Simulation summary

tetragonal Pb2CdO (space group I4/mmm, no. 139) / r2SCAN+rVV10 / calculated Eg: 0.0 eV
rhombohedral barium bismuth oxide (space group R-3, no. 148) / r2SCAN / calculated Eg: 0.4 eV